Simulation summary

With r²SCAN with HSE06 band edges, we obtain for interstitial H in MgO a most positive stable charge of 1 e and a lowest charge state that is stable of -1 e.
With r²SCAN with HSE06 band edges, we obtain for interstitial Cl in α-Al2O3 (space group R-3c) (remark: a lower state may be missing; a further charge may be stable) a most positive stable charge of 3 e.
With DD-RSH-CAM, we obtain for a Sn-for-Se substitution in 2H-MoSe2 (space group P63/mmc) (remark: a further charge may be stable) a most positive stable charge of 0.00 e and a lowest charge state that is stable of -2 e.
Calculations on interstitial B in polar orthorhombic HfO2 (space group Pca21) with r²SCAN with HSE06 band edges (remark: a lower state may be missing) yield a most positive stable charge of 3 e and a lowest charge state that is stable of -1 e.
Calculations on free-standing 2H-MoTe2 monolayer with In at the Mo site with HSE06 yield a stable charge state, max. of 0.00 e and a stable charge state, min. of -2 e.
Calculations on interstitial F in Ge with DD-RSH-CAM (remark: a charge may not be stable; a lower state may be missing; a further charge may be stable; this method missed its lab check) yield a most positive stable charge of 1 e and a lowest charge state that is stable of -1 e.
With r²SCAN with HSE06 band edges, we obtain for Ca on Dy's site in Dy2O3 (space group Ia-3) (on the 8a site with 6 O neighbours at a mean 2.28 Å) (remark: a further charge may be stable; this method missed its lab check) a most positive stable charge of 0.00 e and a lowest charge state that is stable of -1 e.
With dielectric-dependent range-separated hybrid r²SCAN, we obtain for Se-substitutional Ga in freestanding ML GaSe a stable charge state, max. of 1 e and a stable charge state, min. of -1 e.
With dielectric-dependent range-separated hybrid r²SCAN, we obtain for Ti on an outer site of S in free-standing monolayer TiS3 a stable charge state, max. of 2 e and a stable charge state, min. of -1 e.
Calculations on Bi on Ge's site in zinc-blende GeSi (space group F-43m) with r²SCAN with HSE06 band edges (remark: this method missed its lab check) yield a most positive stable charge of 1 e and a lowest charge state that is stable of 0.00 e.
Calculations on a Zn-for-Ti substitution in tausonite (SrTiO3) with r²SCAN with HSE06 band edges (remark: a further charge may be stable) yield a most positive stable charge of 0.00 e and a lowest charge state that is stable of -2 e.
With HSE06, we obtain for a Sb-for-La substitution in hexagonal La2O3 (remark: a further charge may be stable) a most positive stable charge of 2 e and a lowest charge state that is stable of 0.00 e.
Calculations on interstitial Au in InAs with HSE06 (remark: a lower state may be missing; this method missed its lab check) yield a most positive stable charge of 1 e and a lowest charge state that is stable of 0.00 e.
With r²SCAN with HSE06 band edges, we obtain for interstitial Al in Si (remark: a further charge may be stable; a charge may not be stable; a lower state may be missing) a most positive stable charge of 2 e.
With HSE06, we obtain for a Si-for-S substitution in 2H-MoS2 (space group P63/mmc) a most positive stable charge of 0.00 e.
Calculations on a Sb-for-C substitution in monoclinic B4C (space group Cm) (site 2a, first coordination shell 6 × B, average site–B distance 1.74 Å) with DD-RSH-CAM (remark: this method missed its lab check) yield a most positive stable charge of 1 e and a lowest charge state that is stable of -1 e.
With HSE06, we obtain for Cu on Pt's site in free-standing monolayer 1T-PtSe2 (remark: a charge is only barely stable) a stable charge state, max. of 1 e and a stable charge state, min. of -1 e.
Calculations on silver adatom on free-standing single-layer phosphorene with dielectric-dependent range-separated hybrid r²SCAN yield a stable charge state, max. of 1 e and a stable charge state, min. of -1 e.
With r²SCAN+rVV10 with HSE06 band edges, we obtain for an Ag-for-B substitution in h-BN (remark: a further charge may be stable) a most positive stable charge of 0.00 e and a lowest charge state that is stable of -2 e.
With r²SCAN with HSE06 band edges, we obtain for interstitial C in tetragonal BaTiO3 (space group P4mm) (remark: the perfect host is probably unstable at 0 K; a lower state may be missing) a most positive stable charge of 4 e.
With r²SCAN with HSE06 band edges, we obtain for a Mn-for-Zn substitution in rhombohedral ZnInGaO4 (space group R3m) (remark: this method missed its lab check) a most positive stable charge of 3 e and a lowest charge state that is stable of 0.00 e.
With DD-RSH-CAM, we obtain for a Ce-for-Y substitution in C-type Y2O3 (site 8a, first coordination shell 6 × O, average site–O distance 2.28 Å) (remark: not checked against measurements) a most positive stable charge of 1 e.
Calculations on I on Te's site in α-As2Te3 (space group C2/m) (on the 4i site with 3 As neighbours at a mean 2.82 Å) with DD-RSH-CAM (remark: a lower state may be missing; this method missed its lab check) yield a most positive stable charge of 1 e and a lowest charge state that is stable of -1 e.
With DD-RSH-CAM, we obtain for a N-for-O substitution in monoclinic HfZrO4 (space group P21) (ordered alloy, Wyckoff position 2a, neighbors: 2 Zr + 1 Hf + 1 O, mean distance 2.21 Å) (remark: a further charge may be stable; the carriers may be the host's own; a charge may not be stable; this method missed its lab check) a most positive stable charge of 5 e.
With r²SCAN with HSE06 band edges, we obtain for a B-for-Se substitution in ZnSe a most positive stable charge of 1 e and a lowest charge state that is stable of -2 e.
Calculations on a Be-for-Zr substitution in orthorhombic ZrO2 (space group Pca21) with r²SCAN with HSE06 band edges (remark: a further charge may be stable) yield a most positive stable charge of 0.00 e and a lowest charge state that is stable of -2 e.
Calculations on interstitial Zn in WO3 (space group P21/c) with r²SCAN with HSE06 band edges (remark: a lower state may be missing; a further charge may be stable) yield a most positive stable charge of 2 e and a lowest charge state that is stable of 0.00 e.
Calculations on interstitial Ti in fluorite CaF2 with r²SCAN with HSE06 band edges (remark: a lower state may be missing; the guest may have taken a host atom's site; a further charge may be stable) yield a most positive stable charge of 4 e.
Calculations on a Re-for-Si substitution in 4H-SiC (space group P63mc) (2b site, CN = 4 (C), d_avg = 1.89 Å) with r²SCAN with HSE06 band edges (remark: a charge may not be stable) yield a most positive stable charge of 3 e.
With HSE06, we obtain for a N-for-Se substitution in 2H-WSe2 (remark: not checked against measurements) a most positive stable charge of 0.00 e and a lowest charge state that is stable of -1 e.
With HSE06, we obtain for a Hg-for-Ga substitution in GaN (remark: a charge may not be stable; not checked against measurements) a most positive stable charge of 1 e and a lowest charge state that is stable of -1 e.
With r²SCAN with HSE06 band edges, we obtain for H on N's site in YAl3N4 (space group Cm) (an ordered alloy, on the 2a site with 2 Al + 2 Y neighbours at a mean 1.99 Å) a most positive stable charge of 2 e and a lowest charge state that is stable of 0.00 e.